Simulation summary

Formula & Symmetry & System & Method & Remark & Result & lab value \\
\hline
Co$_{6}$FePt & P4/mmm & - & PBEsol & - & energy of formation 0.00 eV per atom & - \\
Al$_{6}$Cu$_{2}$Ir & I4/mmm & under 3 GPa & PET-MAD-S 1.6 (machine-learned potential) & - & volume 15.9 Å³ per atom & - \\
H$_{4}$Li$_{2}$Pd & I4/mmm & +3% biaxial strain in (001), no Poisson relaxation & PBEsol & - & energy relative to the unstrained cell 4.052 meV/atom; mean in-plane stress, positive in tension 2.573 GPa & - \\
wurtzite magnesium telluride & - & uniaxial [1-100] strain of +1% & PBEsol & without LO-TO splitting & top optical phonon 260 cm⁻¹ & - \\
Cu$_{2}$MgO$_{3}$ & P4mm & - & rev-vdW-DF2 & - & lattice constant a 3.864 Å; lattice constant c 10.00 Å; density 4.436 g/cm³; mean distance to the nearest neighbour 1.953 Å; shortest distance from Mg to its first shell of neighbours 1.961 Å; longest distance from Mg to its first shell of neighbours 1.994 Å & - \\
In$_{3}$Na$_{3}$P$_{2}$ & Pmmm & - & PBEsol & - & energy of formation 0.08 eV per atom & - \\
germanium(IV) nitride & I-43d & - & PBEsol & - & static permittivity 12.3 & Ge3N4 (phase not stated): static permittivity = 6.5 (film) \\
SnZnTe2 & R-3m & - & PBEsol & - & volume 26.5 Å³ per atom & - \\
B2 cobalt monoaluminide & Pm-3m & - & r2SCAN+rVV10 & - & bulk modulus 202 GPa & bulk modulus = 162 GPa (CsCl type) \\
Mn$_{4}$O$_{15}$Pb$_{5}$Zr & Pmm2 & - & r2SCAN & - & largest spin moment on one atom 2.940 μB & - \\
Ba2SbTaO6 & R-3 & - & HSE03 & - & calculated smallest direct gap 2.479 eV & - \\
NaCoCl3 & Cmcm & -0.8% biaxial strain in the (001) plane & PBEsol & - & largest spin moment on one atom 2.461 μB & - \\